{"compound": "Ag6ZnGa", "space_group": "P-6m2", "system": "at 9 GPa", "method": "PBEsol+SOC", "remark": "doubtful: the k-mesh, or the interpolation on it, may be too coarse", "electronic density of states near the Fermi level (within about 0.2 eV) [states/eV per atom]": 0.273}
{"compound": "MnPt5Zn4", "space_group": "P4/mmm", "method": "r²SCAN+rVV10", "magnetization M [μB per atom]": 0.45}
{"compound": "CaCdZnSi2", "space_group": "I-4m2", "method": "MACE-MPA-0 (machine-learned potential)", "B0 [GPa]": 57}
{"compound": "CO2 (carbon dioxide)", "space_group": "Pnma", "system": "initial space group Pna21", "method": "DFT (LDA)", "computed band gap Eg [eV]": 6.36}
{"compound": "Co4Sn", "space_group": "R-3m", "method": "PET-OMat-S (machine-learned potential)", "volume [Å³/atom]": 13.4}
{"compound": "HfTa2CrC3", "space_group": "R3m", "method": "PET-OMat-S (machine-learned potential)", "G_Hill [GPa]": 126.6, "isotropic Young's modulus in the Voigt–Reuss–Hill (VRH) scheme [GPa]": 320.9, "stiffness matrix element C11 [GPa]": 456.7, "stiffness matrix element C12 [GPa]": 140.4, "stiffness matrix element C13 [GPa]": 140.8, "stiffness matrix element C33 [GPa]": 333.1}
{"compound": "In2PbCl2Br2", "space_group": "C2/m", "system": "ε_biax = +2.4% in the (001) plane", "method": "r²SCAN+rVV10", "orientationally averaged effective hole mass (harmonic average) [m_0]": 0.732, "energy difference ΔE with respect to the unstrained lattice [meV atom⁻¹]": 1.686, "average in-plane normal stress (+ tensile, − compressive) [GPa]": 0.336}
{"compound": "CuIn4AlO8", "space_group": "F-43m", "method": "BEEF-vdW", "magnetization M [μB per atom]": 0.01}